Calculated properties

Task: estimate the PBEsol result for ZnCaK2STe2 (space group Cm, no. 8).
Answer: ΔEf -1.1 eV/atom

Q: What does OFR2 give for Ta2PbBa3O9 (space group P-3m1, no. 164)?
A: The ΔEf is -2.8 eV/atom.

Q: What does r2SCAN give for Zr3Nb3N4 (space group R32)?
A: The volume per atom is 13 Å3/atom.

Task: estimate the PBEsol result for AlAuPd2 (space group P4/mmm, no. 123).
Answer: ΔEf -0.6 eV/atom

Task: estimate the HSE06 result for In3Ti (space group I4/mmm, no. 139).
Answer: incompressibility 84 GPa

Task: estimate the MS1 result for VScO2Cl2 (space group Pmm2, no. 25) (remark: doubtful: it includes the strain energy of another functional's geometry).
Answer: excess enthalpy over a mechanical mixture of Pmmn ScOCl and Pmmn VOCl 17.34 meV per atom

Task: estimate the optB86b-vdW result for AuCsO2 (space group C2/m, no. 12).
Answer: ΔEf -0.9 eV/atom

Q: What does HSE06 give for Cu2LaBaGe2 (space group P4mm, no. 99)?
A: The incompressibility is 41 GPa.